GeSiSe<sub>3</sub> (C2/m) was studied in r2SCAN+rVV10, where its Bader volume averaged over Ge sites equals 22.1 Å^3, its Bader volume averaged over Si sites equals 8.9 Å^3 and its Bader volume averaged over Se sites equals 31.7 Å^3.